- CdGa2O2 [Pbca]: r²SCAN net moment 0.0 μB per atom
- Ru2VO4F2 [Cmmm]: r2SCAN+U density 5.98 g/cm³, energy above competing phases 104 meV/atom, states at Fermi level 0.26 per eV per atom
- Sc2Ta3Ir5 [P2_1/m]: r²SCAN net moment 0.0 μB per atom
- KFeO2 [Pnnm]: r2SCAN+U net moment 0.0 μB per atom
- Ti4CrMnAl2 [P-4m2]: r²SCAN net moment 0.1 μB per atom
- Au2Ir2Te5 [C2/m]: r2SCAN+rVV10 density 10.92 g/cm³, energy above competing phases 68 meV/atom, cohesive energy 4.11 eV/atom, states at Fermi level 0.16 per eV per atom
- CuMg3SbF5 [P4/nbm]: r2SCAN+rVV10 theoretical band gap 0.0 eV
- Lu3Co13B2 [Cmmm]: r²SCAN (remark: the magnetic order is undecided) largest atomic moment 1.91 μB, magnetisation 0.00 T, size of the spin polarisation at Fermi level 0.00 %, lead of parallel spins over the best other order -3 meV per magnetic atom
- NiSnSb2 [Immm]: r²SCAN volume 24 Å³ per atom
- FeS [P2/c], j: 0.5, double counting: fixed, bands: r2scan, kelvin: 600: r2SCAN+DMFT at 600 K with J = 0.5 eV and a fixed double counting magnetic ions' share of the states at the poorer edge of the gap by DMFT, taken as 0 if there is no gap or a wide band sets it 0.00 %
- TaVGe2 [Pbam]: r²SCAN volume 15 Å³ per atom
- ScZr2N3I2 [R3m]: r2SCAN+rVV10 density 5.71 g/cm³, energy above competing phases 108 meV/atom, cohesive energy 5.89 eV/atom